Calculated properties

| crystal | space group | case | functional | remark | shortest Al–Sb bond in the Al dislocation core [Å] | largest Al–Sb bond distance at the Al core [Å] | length of the shortest aluminum-aluminum bond at the Al core [Å] | max. Al-Al bond length, Al core [Å] |
|---|---|---|---|---|---|---|---|---|
| aluminum antimonide | F-43m, No. 216 | interstitial Frank partial, Burgers vector 1/3⟨111⟩, line along ⟨110⟩, fault plane (111), lowest core structure found, dipole array with cores 23 Å apart | DFT (r2SCAN) | not checked against measurements | 2.59 | 2.84 | 2.68 | 2.69 |